DFT results

Sc10RuPd3 (P6_3/mmc), Mössbauer hyperfine parameters of 99Ru
functional: r2SCAN
Ru isomer shift relative to Ru metal: 0.53 mm/s
quadrupolar coupling constant at the Ru nucleus: 0.70 mm/s
principal EFG component Vzz at the Ru site: 9.05 ×10²¹ V/m²
ruthenium electric field gradient (EFG) asymmetry parameter: 0.00

Y2RuB6 (Pbam), Mössbauer hyperfine parameters of 99Ru
functional: r2SCAN
Ru isomer shift relative to Ru metal: -0.24 mm/s
quadrupolar coupling constant at the Ru nucleus: -0.24 mm/s
principal EFG component Vzz at the Ru site: -3.09 ×10²¹ V/m²
ruthenium electric field gradient (EFG) asymmetry parameter: 0.27

LaRu2GeC (Cmcm), Mössbauer hyperfine parameters of 99Ru
functional: r2SCAN
Ru isomer shift relative to Ru metal: -0.24 mm/s
quadrupolar coupling constant at the Ru nucleus: -0.47 mm/s
principal EFG component Vzz at the Ru site: -6.05 ×10²¹ V/m²
ruthenium electric field gradient (EFG) asymmetry parameter: 0.64

V4Ru4Rh5 (I4/m), Mössbauer hyperfine parameters of 99Ru
functional: r2SCAN
Ru isomer shift relative to Ru metal: 0.03 mm/s
quadrupolar coupling constant at the Ru nucleus: -0.16 mm/s
principal EFG component Vzz at the Ru site: -2.07 ×10²¹ V/m²
ruthenium electric field gradient (EFG) asymmetry parameter: 0.94